Calculations on a Zn atom (neighbours O at 1.96, 1.97, 2.02 and 2.09 Å; nearest metal Ga at 3.11 Å) in low-density amorphous InGaZnO4 (5.53 g/cm³) (non-defective cell, melt-quench realization 7) with LAK ΔSCF on r²SCAN geometries (remark: not checked against measurements; a learned potential made the glass) yield a ΔE_B(Zn 2p) with respect to the pristine-film Zn average of 0.09 eV.